DFT results

Calculations on hcp Cu (under biaxial strain of +4.5% in the (0001) plane, other dimensions fixed) with DFT-r2SCAN (remark: without LO-TO splitting) yield a highest zone-center phonon frequency of 217 cm-1.

Calculations on SrGa₂O₄ [#62] with SevenNet-0 (machine-learned potential) (remark: without LO-TO splitting) yield a highest zone-center phonon frequency of 586 cm-1.

Calculations on C5H8NO3PS [P21/c] (at 3 GPa) with MACE-MPA-0+D3(BJ) (machine-learned potential) (remark: doubtful: it relaxed to a cell whose proportions differ from the given one's by over 8%; without LO-TO splitting) yield a highest zone-center phonon frequency of 3191 cm-1.

With SevenNet-0+D3(BJ) (machine-learned potential), we obtain for C₁₈H₁₄N₂O₂Se₂ [#14] (remark: without LO-TO splitting) a highest zone-center phonon frequency of 3174 cm-1.

Calculations on Ta₃WS₆ [#146] with PET-OMat-S (machine-learned potential) (remark: without LO-TO splitting) yield a highest zone-center phonon frequency of 417 cm-1.

Calculations on Sn₅Si₈C [#160] with SevenNet-0 (machine-learned potential) (remark: doubtful: it relaxed to a cell whose proportions differ from the given one's by over 8%; without LO-TO splitting) yield a highest zone-center phonon frequency of 464 cm-1.

Calculations on BaAg₂GaSe₄ [#121] with DFT-PBEsol (remark: without LO-TO splitting) yield a highest zone-center phonon frequency of 240 cm-1.

With DFT-PBEsol, we obtain for CdTi₂Mo [#123] (remark: without LO-TO splitting) a highest zone-center phonon frequency of 274 cm-1.

Calculations on Rb₃AgNa₂Li₂Te₄ [#42] with PET-OMat-S (machine-learned potential) (remark: without LO-TO splitting) yield a highest zone-center phonon frequency of 310 cm-1.

Calculations on SbSeO [#139] with DFT-PBEsol (remark: without LO-TO splitting) yield a highest zone-center phonon frequency of 375 cm-1.

Calculations on C2N2Te3 [Pnma] with rVV10 (remark: without LO-TO splitting) yield a highest zone-center phonon frequency of 2080 cm-1.

Calculations on MnPtPdCu [#216] with DFT-PBEsol (remark: not the ground state; without LO-TO splitting) yield a highest zone-center phonon frequency of 227 cm-1.

Calculations on CdHg₃Se₃Te [#38] with DFT-PBEsol (remark: without LO-TO splitting) yield a highest zone-center phonon frequency of 171 cm-1.

With DFT-PBEsol, we obtain for Cs₂UO₄ [#139] ((001) plane strained biaxially by +1.5%) (remark: without LO-TO splitting) a highest zone-center phonon frequency of 676 cm-1.

Calculations on Sc₃SbO₃ [#12] with DFT-PBEsol (remark: without LO-TO splitting) yield a highest zone-center phonon frequency of 560 cm-1.

Calculations on Fe2PdAlC [P4/mmm] with DFT (LDA) (remark: doubtful; without LO-TO splitting) yield a highest zone-center phonon frequency of 695 cm-1.